Computed values

Randomly placed N vacancies in ZrN (Fm-3m) (5.8 per 100 lattice sites, or 12% of the N sites) was studied in PBEsol, where its g(E$_{F}$), electronic density of states per atom at the Fermi level equals 0.35 states/(eV atom). Within ωB97M-V//ωB97X-D3(BJ), dissociative electron capture by gaseous InH$_{3}$(AsH$_{3}$) to form the InH$_{3}$⁻ anion and neutral AsH$_{3}$ (remark: not checked against measurements) is found to have a thermodynamic threshold (T = 0 K) of -0.22 eV.